## Si(110), with one F on each top Si atom, etch step (*Si)(*SiF)2SiF + HF(g) → (*SiF)2SiF2 + *SiH (HF breaking the Si-Si back bond), 1.25 nm² cell
HSE06-D3(BJ)//r²SCAN+rVV10 results
remark: not checked against measurements
adsorption energy of the pre-reaction complex (negative if exothermic): -0.17 eV
relative energy of the product (separated reactants = 0): -0.57 eV

## (0001)-oriented wurtzite ZnO between short-circuited oxygen-terminated RuO2(101) electrodes, 8 cation planes thick, rutile RuO2 strained to fit the film, abrupt single-domain model
RPBE on r²SCAN+rVV10 geometries results
remark: the same calculation in HSE06 missed its lab check; carriers spilled into the film in r2SCAN+rVV10, so barriers and fields reflect a pinned band edge, not the interface
electron barrier height for polarization directed away from the interface: 0.69 eV
EC − EF at the interface that the polarisation points towards: -0.44 eV
Φp (P pointing away from the interface): 0.23 eV
Schottky barrier for holes ΦBp (P toward the contact): 1.37 eV

## InGaZnO4 (amorphous, low density, 4.75 g/cm³), H atom (neighbours Ga at 1.56 Å (which has 3 O); nearest O at 2.70 and 2.84 Å) at an O vacancy holding one H (charge 0; as H on metal; the missing O was bonded to 2 In and 1 Ga; nearest metals Ga at 1.7 Å, In at 2.7 Å, Zn at 3.3 Å, Ga at 3.3 Å and In at 3.4 Å)
HSE06 on r²SCAN geometries results
remark: not checked against measurements; a learned potential made the glass
isotropic hyperfine constant A_iso of ¹H: 2.5 MHz
smallest-magnitude eigenvalue of the ¹H hyperfine matrix: 1.6 MHz
principal value of A(¹H) with the second-largest magnitude: 1.9 MHz
A_max(¹H) (hyperfine principal value of largest magnitude): 4.1 MHz

## B-Ta2O5, Gd_Ta
r²SCAN with HSE06 band edges results
remark: a further charge may be stable
maximum stable charge state: 0.00 e
minimum stable charge q_min: -2 e

## RhSi (space group Pnma, #62), Si-rich by 0.2 at.%
r²SCAN + dilute-defect thermodynamics results
remark: this method missed its lab check on diffusion in compounds; a lower path may exist
effective activation energy for Rh vacancy-mediated diffusion along the a axis at 300 °C (formation + migration): 3.33 eV
apparent a-axis diffusion activation energy at 300 °C, Rh antisite–vacancy complex mechanism, formation plus migration: 10.85 eV
apparent a-axis diffusion activation energy at 300 °C, Si antisite–vacancy complex mechanism, formation plus migration: 2.94 eV
total effective activation energy along a for diffusion by vacancy pairs (divacancies) at 300 °C, formation plus migration: 4.99 eV
Q_eff (E_f + Em) for diffusion via Rh interstitials, ∥ a, 300 °C: 6.80 eV
Q_eff (E_f + Em) for diffusion via Si interstitials, ∥ a, 300 °C: 2.88 eV

## gaseous GeF(OH)2, name: fluorodihydroxogermanium
r²SCAN-D4//ωB97X-D3(BJ) results
remark: not checked against measurements
vertical ionization energy: 9.60 eV
AIE: 8.52 eV
EA (vertical): 1.79 eV
adiabatic electron affinity Eea: 2.72 eV
vertical detachment energy of the anion: 3.44 eV

## α-cristobalite SiO2(101) surface with 4.9 NH2/nm², band of the wag of NH2 bonded to Hf and Si (the higher in wavenumber of 2 such; one mode per cell) at the reacting site after the step N-H* + HfCl4 → N-HfCl3* + HCl, supercell cross-section 1.6 nm²
DFT-PBEsol results
remark: such values missed their lab check in r2SCAN+rVV10; one of several forms of this termination; the product may have lower forms
ν̃_harm: 929 cm-1

## rutile GeO2, N_O-v_O complex, charge-state-specific ground-state geometry
DFT-r2SCAN results
remark: the supercell may bias an open shell's anisotropy; not checked against measurements
lowest diagonal component of the elastic dipole tensor in its principal axes, for charge state +2 and a Fermi level at the valence band edge (positive if it swells the crystal): -1.2 eV
second-largest principal value of the elastic dipole tensor Pij at q = +2 with the Fermi level at the valence band edge (positive sign for expansion): 10.9 eV
largest eigenvalue of the defect force-dipole tensor at charge +2, with the Fermi level at the valence band edge (positive when the defect expands the lattice): 13.6 eV

## amorphous Al2O3 between TiN(001) electrodes with 5.2 more O per nm², O atom (bonded to 1 Ti at 1.80 Å and 2 Al at 1.88 to 1.96 Å; 1.9 Å into the amorphous Al2O3 from the electrode's outer plane) in a stack
LAK ΔSCF on r²SCAN geometries results
remark: atoms' shifts narrowly missed their lab check; one small model of the interface; the stack has a lower, rebuilt form; the oxide's binding energies are probably too high
O 1s XPS peak position in binding energy (EF = 0, calibrated to one measured peak): 529.96 eV

## gas-phase dissociation norbornadiene → C7H7 (SMILES C1=CC2C=C[C]1C2) + H, parent molecule: bicyclo[2.2.1]hepta-2,5-diene
ωB97M-V//ωB97X-D3(BJ) results
remark: not checked against measurements
dissociation energy at 0 K: 4.67 eV

## aqueous equilibrium [Ce(H2O)8]³⁺ + NH3 ⇌ [Ce(NH3)(H2O)8]³⁺
LC-ωPBE-D3(BJ)/SMD//B3LYP-D4 with no outer waters results
remark: the same calculation in ωB97M-V/SMD missed its lab check; the method's mean absolute error on like measurements is 8.8 log units
binding constant expressed as log10 K at 25 °C: -0.4

## neutral loss of SiH3O on electron ionization of gaseous SnCl3(OSiH3) (products: SnCl3⁺ + SiH3O + 2 e⁻)
B2GP-PLYP-D3(BJ)//ωB97X-D3(BJ) results
remark: not checked against measurements
thermodynamic threshold energy at 0 K: 12.55 eV

## monoclinic ZrO2(-111) with a bridging hydroxyl coverage of 4.5 OH/nm², reaction O-H* + (O)2Zr(NMe2)2* → (O)3Zr(NMe2)* + HNMe2 (later ligand exchange; following O-H* + Zr(NMe2)4 → O-Zr(NMe2)3* + HNMe2 and then O-H* + O-Zr(NMe2)3* → (O)2Zr(NMe2)2* + HNMe2; the grafted Zr is bonded to four O of the surface), periodic surface cell, 1.33 nm²
HSE06-D3(BJ)//r²SCAN+rVV10 results
remark: not checked against measurements; may be largely strain; the initial surface has a lower form
ΔE_rxn (separated products): 1.58 eV
energy of reaction to the adsorbed products (desorption not included): -0.07 eV

## 4H-SiC, P_Si-v_Si complex, 4H polytype, charge 0, spin 3/2, on the hexagonal site of Si and the quasi-cubic site of Si, about Cs symmetry, nucleus: C with 1 P at 1.75 Å and 2 Si at 1.86 Å, 3.4 Å from the atom with the most spin
DFT-HSE06 results
smallest-magnitude principal value of the ¹³C hyperfine tensor: 30.0 MHz
intermediate-magnitude principal value of the ¹³C hyperfine tensor: 30.5 MHz
¹³C hyperfine tensor eigenvalue with the largest absolute value: 66.0 MHz
core-polarization correction to the ¹³C Fermi-contact hyperfine coupling: -13.6 MHz

## monoclinic HfO2, F_O-v_O complex, at the lowest point of the migration energy curve
DFT-r2SCAN results
remark: the pair may not be bound; a rival form or path lies close; not checked against measurements
lowest diagonal component of the elastic dipole tensor in its principal axes, for charge state +3 and a Fermi level at the valence band edge (positive if it swells the crystal): -8.2 eV
second-largest principal value of the elastic dipole tensor Pij at q = +3 with the Fermi level at the valence band edge (positive sign for expansion): 2.6 eV
largest eigenvalue of the defect force-dipole tensor at charge +3, with the Fermi level at the valence band edge (positive when the defect expands the lattice): 8.8 eV

## Re3B (space group Cmcm)
LAK results
remark: not checked against measurements; the lattice has imaginary phonons at 295 K in one or more functionals
SF, summed over both spins: 32.5 Å⁻²
average Fermi velocity: 5.30 ×10⁵ m/s
density of states at the Fermi level: 0.544 states/(eV atom)

## gaseous WCl4(OH)⁻, triplet, anion of: tetrachloro(hydroxo)tungsten
B2GP-PLYP-D3(BJ)//ωB97X-D3(BJ) results
remark: the singlet is spin-contaminated, so the true gap is probably about twice this
singlet–triplet electronic energy gap (ES − ET): 0.35 eV

## amorphous In-Ga mixed oxide with a molar In-to-Ga ratio of 3:1, Ga atom (neighbours O at 1.79, 1.86 and 1.87 Å; H at 1.61 Å; nearest metal In at 2.99 Å; 1.61 Å from the defect) at an O vacancy holding two H (charge +2; as one H on metal and a hydroxyl; the missing O was bonded to 1 In and 2 Ga; nearest metals In at 1.8 Å, Ga at 1.8 Å, Ga at 2.7 Å, Ga at 2.9 Å and Ga at 3.5 Å)
DFT-r2SCAN results
remark: such values missed their lab check; a learned potential made the glass
⁷¹Ga quadrupole coupling constant (C_Q): -15.7 MHz
EFG asymmetry parameter η: 0.50

## a free-standing (101) film of 5 cation layers cut from monoclinic (P21/c) Hf0.5Zr0.5O2, Hf and Zr in alternate planes, bare
one-shot HSE06 on r²SCAN+rVV10 orbitals and geometries results
remark: not checked against measurements; the k-mesh can miss a band edge
E_vac − E_CBM(bulk) at the surface with the higher vacuum level: 2.58 eV
electron affinity E_vac − EC (bulk EC, lower of the two faces' vacuum levels): 1.89 eV

## H2_ads → 2 H_ads on Mo(110) ((CH3)3CN precoverage = 1.7 nm⁻²), cell cross-section 1.75 nm^2
harmonic transition-state theory on r²SCAN+rVV10//rev-vdW-DF2 results
remark: the same calculation in rev-vdW-DF2 missed its lab check on clean surfaces' barriers
log10 of the reverse rate coefficient in s⁻¹ per surface site at 300 °C, for unit coverages of the reacting species: 2.7
log10(reaction probability per collision from the gas) at 300 °C, site blocking by the layer ignored: 0.0

## amorphous In-Ga-Zn oxide (In:Ga:Zn = 2:2:1), In atom (bonded to 6 O; 3.88 Å from the defect) at interstitial H (charge +1; as a hydroxyl; nearest metals In at 2.3 Å, Ga at 2.6 Å, In at 2.6 Å, In at 2.7 Å and Ga at 2.9 Å)
DFT-r2SCAN results
remark: such values missed their lab check, which had only other elements; a learned potential made the glass
indium-115 quadrupolar coupling C_Q: -150 MHz
EFG asymmetry parameter η: 0.74

## the reaction dmap* + CH3OH* → Hdmap* + CH3O* on Ni(111), Hdmap: 1-dimethylamino-2-propanol, dmap: 1-dimethylamino-2-propoxide
r²SCAN+rVV10//rev-vdW-DF2 results
remark: not checked against measurements
reaction energy with each species adsorbed separately: 0.42 eV

## gaseous LaOBr, name: bromooxolanthanum
ωB97M-V//ωB97X-D3(BJ) results
change in cation energy upon geometry optimization from the neutral structure: -0.17 eV
energy change of the anion on relaxation from the neutral geometry: -0.01 eV

## initially bare InP(110), after adsorbing 10.9 F per nm², removal of one surface atom as PF3(g), 1.47 nm² cell
r²SCAN+rVV10 results
remark: not checked against measurements; a rebuilt layer, which a real surface needn't reach; an upper bound
lowest-energy removal cost among the sites examined, any ligands taken off the surface: 1.77 eV

## the gas-phase dissociative ionization e⁻ + WOF4(AsH3) → WOF4⁺ + AsH3 + 2 e⁻
B2GP-PLYP-D3(BJ)//ωB97X-D3(BJ) results
remark: not checked against measurements
thermodynamic threshold energy at 0 K: 13.58 eV

## clean α-Al2O3(0001) slab, intact adsorbed H2O, adsorption density 0.73 nm⁻²
r²SCAN on r²SCAN+rVV10 geometries results
adsorption-induced vacuum level shift ΔE_vac (relative to the surface without adsorbate): -0.38 eV

## gas-phase EI fragmentation Ge2H6 + e⁻ → [GeH2(GeH3)]⁺ + H + 2e⁻
r²SCAN-D4//ωB97X-D3(BJ) results
remark: not checked against measurements
thermodynamic threshold energy at 0 K: 10.97 eV

## clean C54-TiSi2(001) surface, MoCl5 adsorbed on a full inhibitor layer of butanal (bound by butanal → C4H7O* + H*; 3.8 per nm²), simulation cell cross-section 1.57 nm²
optB88-vdW//r²SCAN+rVV10 results
remark: not checked against measurements; includes a rearrangement of the surface; the inhibitors move aside, over an unknown barrier; the slab has a lower form
molecular adsorption energy (negative if bound): -2.67 eV

## otherwise H-covered Ge(001)-2×1, with its top layer of Si, band of the bend of H bonded to two Si (mixed with the bend of SiH bonded to two Ge; the higher in wavenumber of 2 such; one mode per cell) at the reacting site after the step Cl* + H* → HCl(g) (with both atoms from the first of two neighbouring top atoms that aren't dimerised (SiH-Cl and SiH-H); each site atom also has an outer H), supercell cross-section 2.6 nm²
DFT-PBEsol results
remark: not checked against measurements; the product may have lower forms
infrared intensity per cell for polarization perpendicular to the surface: 1.3 km/mol

## CoCp2 adsorbed on bare TiN(100), coverage 0.86 per nm², intact
vdW-DF2 results
remark: the same calculation in r2SCAN+rVV10 missed its lab check
adsorption energy, defined as E(adsorbate/surface) − E(surface) − E(free adsorbate): -0.63 eV

## clean Cu2O(111), ordered monolayer of the carboxylic acid C12H24O2 (R-COOH → RCOO* + H*, R = undecyl, H* on a surface anion), 3.23 molecules per square nanometre, with 1 in the computational cell
BEEF-vdW on rev-vdW-DF2 geometries results
remark: not checked against measurements; a non-stoichiometric surface may be more stable; protons moved, so the layer isn't quite the equation's product; includes a rearrangement of the surface
reaction energy per molecule relative to the uncoated surface and gas-phase molecules (negative = favorable): -2.03 eV

## amorphous In-Zn oxide (In:Zn = 2:1), In atom (bonded to 6 O; 3.28 Å from the defect) at an O vacancy (charge 0; the missing O was bonded to 3 In; nearest metals In at 1.7 Å, In at 1.8 Å, In at 2.8 Å, In at 3.3 Å and In at 3.7 Å)
DFT-r2SCAN results
remark: not checked against measurements; a learned potential made the glass; with the core hole its sign may differ
In 1s binding energy shift in the initial-state approximation, relative to the In mean in the pristine film: 0.01 eV
initial-state In 1s core-level shift (CLS) from the same atom's binding energy in the pristine structure: -0.10 eV